First-principles data

compound & space group & case & method & computed band gap [eV] & experiment \\
\hline
GeSi2 & No. 74 & at a pressure of 4.5 GPa & GW (G0W0 from PBEsol) & 0.9 & - \\
orthorhombic perovskite BaO3Ti & - & at a pressure of 9 GPa & HSE06 hybrid DFT & 3.4 & BaO3Ti (perovskite, P4mm) at ambient pressure: band gap = 3.3 eV (approximate) \\
AlN3Ti4 MAX phase & - & (0001)-plane biaxial strain: +1% & WC & 0.0 & unstrained AlN3Ti4 (P63/mmc): band gap = 0 eV (a metal, no gap) \\
AlInN3Sc & No. 107 & +2% [110] uniaxial strain & DFT-LDA & 0.8 & - \\